Simulation summary

At the LAK on r2SCAN geometries level, an O atom (bonded to 3 In and 1 Zn at 1.90 to 2.45 Å) in amorphous InGaZnO4 (cooled at 3 K/ps) (defect-free, quenched sample 7) (remark: such values missed their lab check; a learned potential made the glass) shows a ¹⁷O quadrupole coupling constant (C_Q) of 2.59 MHz.
According to rev-vdW-DF2 with HSE06 band edges, a substitutional vanadium impurity at the Hf site in monoclinic HfO₂ (each chemical potential set to the energy per atom of the pure element) (remark: not checked against measurements) has an energy of defect formation with the Fermi level at the gap centre of 4.44 eV and an energetically most favorable charge state, Fermi level halfway between VBM and CBM of 0.00 e.